With r2SCAN+D4, we obtain for zinc metaarsenite (ZnAs2O4) in P21/c a formation energy of -1.43 eV per atom. Calculations on As1 Li2 Na1 O4 in Pmn21 with r2SCAN+rVV10 yield a formation energy of -2.05 eV per atom. With r2SCAN+rVV10, we obtain for RbNa5Bi2 intermetallic in Immm a formation energy of -0.44 eV per atom. Calculations on ilmenite CdSnO3 in R-3 with DFT (r2SCAN) yield a formation energy of -1.64 eV per atom. Calculations on Cs2 Ge3 O9 Zr1 in P63/m with DFT (r2SCAN) yield a formation energy of -2.33 eV per atom. With r2SCAN+rVV10, we obtain for P4 S3 Se3 in Pmc21 a formation energy of 0.01 eV per atom. With DFT (r2SCAN), we obtain for Mn6Fe7 intermetallic in C2/m a formation energy of 0.10 eV per atom. Calculations on Sm3Au3Bi4 in I-43d with HSE06+D3 yield a formation energy of -0.91 eV per atom.